MACE-MPA-0 (machine-learned potential) run on rhombohedral Cu1 Pt3 Si6 (R-3m, #166) finished: C44 = 20.88 GPa, Poisson's ratio (Voigt–Reuss–Hill average) = 0.416, longitudinal wave velocity of the polycrystalline aggregate = 4.317 km s⁻¹, polycrystalline transverse sound velocity = 1.640 km s⁻¹, Debye temperature from elastic constants = 220.4 K
DFT (r2SCAN) run on monoclinic Cs1 Ge1 H1 (P21/m, #11) finished: hole effective mass m_h* harmonically averaged over directions = 1.078 m0
hybrid DFT (HSE06) run on TlScF6 (R-3) finished: calculated band gap = 6.30 eV
MS2 run on Sc6N (P-31m), on the lattice of Sc6O finished: calculated band gap = 0.00 eV
r2SCAN+rVV10 run on VTe2 (Pa-3) finished: crystal density = 6.603 g/cm3, average nearest-neighbour interatomic distance = 2.807 Å, length of lattice vector a = 6.753 Å, min. NN distance for V = 2.811 Å
DFT-PBEsol run on cubic Au1 Eu2 Ge1 (Fm-3m, #225), [001]–[110] shear strain: +2.25% finished: electronic DOS in a window of about ±0.2 eV centered on the Fermi energy = 3.241 states/eV per atom, mean magnitude of the group velocity on the Fermi surface = 0.794 10⁵ m/s, spin polarization near E_F = 87.73 %, largest atomic spin magnetic moment = 6.471 μB, strain energy per atom = 1.269 meV per atom, σ_shear = 0.757 GPa
DFT (r2SCAN) run on tetragonal Cd2 Hg3 Te5 (I-4m2, #119) finished: lowest optical phonon frequency at Γ (imaginary shown as negative) = 18.76 1/cm
optPBE-vdW run on tetragonal Ag9 Cr2 Ti1 (P4/mmm, #123), same cell size and shape as TiCr2Pt9 finished: electronic DOS in a window of about ±0.4 eV centered on the Fermi energy = 0.581 states/eV per atom, spin polarization near E_F = 8.47 %, largest atomic spin magnetic moment = 3.754 μB
PET-OMAD-S (machine-learned potential) run on monoclinic Mo5 Nb2 (C2/m, #12) finished: B_0 = 229 GPa
DFT-PBEsol run on InLuGe2O7 (C2/m), on the lattice of InScGe2O7 finished: average nearest-neighbour interatomic distance = 1.812 Å, average distance from the Lu site to its 6 nearest neighbors = 2.182 Å
DFT-PBEsol run on monoclinic Au6 Sc1 Zn1 (C2/m, #12), C2/m ordered phase finished: enthalpy of formation = -0.33 eV/atom
DFT (r2SCAN) run on tetragonal Br1 Cs2 I1 O8 (I-4m2, #119) finished: length of lattice vector a = 5.867 Å, crystal density = 3.932 g/cm3